Computed values

With r2SCAN molecular dynamics, we obtain for the recoil ejection of GeCl from the surface of Ge(100)-(2×1), with one Cl on each dimer atom (kick 50° from the outward normal at a random open azimuth to the group GeCl as a whole, which has 3 Ge-Ge bonds to the surface and whose Ge lies 2.03 Å below the highest atom, 1.28 nm² cell at 0 K, one trajectory after a recoil of 10.4 eV) a kinetic energy of the GeCl along the normal (at 19.91 fs) of 3.75 eV, a kinetic energy of the GeCl along the normal (at 40.08 fs) of 2.97 eV, a kinetic energy of the GeCl along the normal (at 61.48 fs) of 2.91 eV, a kinetic energy of the GeCl along the normal (at 84.84 fs) of 3.00 eV, a kinetic energy of the GeCl along the normal (at 106.15 fs) of 2.97 eV and a kinetic energy of the GeCl along the normal (at 126.77 fs) of 2.83 eV.